Simulation summary

CaCe3Co4Si4 [P4mm]
functional: DFT-r2SCAN
bulk modulus: 65 GPa

Cd(NH3)F2 [R3m]
functional: DFT-HSE06
calculated band gap: 4.8 eV

PbRh3O6 [Cmcm]
functional: DFT-r2SCAN
shear modulus: 42 GPa
Young's modulus: 111 GPa

Ba$_{11}$Sb$_4$Te$_5$ [Cc]
functional: DFT-HSE06
calculated least direct gap: 1.75 eV
calculated band gap with spin-orbit coupling: 1.57 eV

W3SeS5 [Cc]
functional: DFT-HSE06
calculated band gap: 1.5 eV

Li$_2$CaZrF$_8$ [I$\bar{4}$]
functional: HSEsol
net moment: 0.0 μB per atom

Mo$_2$FeB$_2$ [P4/mbm], (100) slab
functional: DFT-r2SCAN
surface energy: 3.3 J/m²

NiPtO$_3$ [P2$_1$/c]
functional: r2SCAN+U
energy of formation: -0.9 eV per atom

Ta$_3$GaC$_2$ [P6$_3$/mmc]
functional: DFT-r2SCAN
bulk modulus: 244 GPa

Ag2In2Te3S [C2], (110) surface
functional: r2SCAN+rVV10
surface energy: 0.4 J/m²

LaIr2Ga3 [P6/mmm]
functional: DFT-r2SCAN
volume: 18 Å³ per atom

BaSi$_2$O$_2$N$_2$ [Pbcn]
functional: DFT-r2SCAN
density: 4.53 g/cm³
energy above competing phases: -5 meV/atom
cohesive energy: 6.09 eV/atom

Y$_3$Ni$_2$RhSb$_3$ [Imm2], (130) slab, spin-unpolarized
functional: DFT-r2SCAN
surface energy: 1.2 J/m²

Ca2Lu2Si2O9 [P21/c], site: Lu
functional: PBEsol, at the ground state's structure
estimated depth of Ce³⁺'s 5d level below the conduction band: 0.01 eV

CsDyCdSe$_3$ [Cmcm]
functional: DFT-HSE06
remark: 4f levels left out
calculated band gap: 3.1 eV
lab value: band gap = 2.57 eV (single crystal, (010) face)

Li$_4$Zn$_3$S$_5$ [R3m], (10$\bar{1}$7) slab
functional: DFT-r2SCAN
surface energy: 0.5 J/m²